AM05 gives cassiterite (SnO2) a hole mass (harmonic mean over directions) of 1.431 m_e.

GGA-PBEsol gives rhombohedral SnSc2BaO6 [R32] (remark: doubtful) a hole mass (harmonic mean over directions) of 1.425 m_e.

r2SCAN+rVV10 gives rhombohedral Ge2BiSbTe5 [R3m] (remark: doubtful: the gap is so narrow that the bands may be inverted) a hole mass (harmonic mean over directions) of 0.543 m_e.

GGA-PBE gives monoclinic HfO2 [P21/c] ((001)-plane biaxial strain: +1%) a hole mass (harmonic mean over directions) of 2.323 m_e, an energy relative to the unstrained cell of 2.766 meV/atom and a mean in-plane stress, positive in tension of 3.879 GPa.

GGA-PBE predicts that orthorhombic CsGeI2Br [Pmmm] (+2% strain along the [100] axis, no transverse cell relaxation) has a hole mass (harmonic mean over directions) of 0.372 m_e, an energy relative to the unstrained cell of 1.261 meV/atom and a uniaxial stress, positive in tension of 0.529 GPa.

LDA gives monoclinic SnGe2Si3N8 [Pm] (at 15 gigapascals) (remark: doubtful) a hole mass (harmonic mean over directions) of 1.729 m_e.

MS2 gives rhombohedral As2SeTe2 [R3m] (remark: doubtful: the gap is so narrow that the bands may be inverted) a hole mass (harmonic mean over directions) of 0.034 m_e.

GGA-PBE gives tetragonal NbLuO4 [P-4m2] a hole mass (harmonic mean over directions) of 1.478 m_e.

AM05 predicts that wurtzite GaP [P63mc] ((0001)-plane biaxial strain: -0.5%) has a hole mass (harmonic mean over directions) of 0.245 m_e. When unstrained GaP (zincblende, F-43m) is measured, the hole mass is 0.62 m_e.

r²SCAN predicts that monoclinic TaLi5O5 [C2/m] (remark: doubtful) has a hole mass (harmonic mean over directions) of 1.843 m_e.

PBE+D3(BJ) predicts that orthorhombic AlB7N8 [Cmm2] (-1.5% strain along the [100] axis, no transverse cell relaxation) has a hole mass (harmonic mean over directions) of 1.264 m_e, an energy relative to the unstrained cell of 5.295 meV/atom and a uniaxial stress, positive in tension of -11.89 GPa.

GGA-PBEsol gives rhombohedral perovskite NbKO3 (+2% strain along the [11-20] axis, no transverse cell relaxation) (remark: doubtful) a hole mass (harmonic mean over directions) of 1.545 m_e.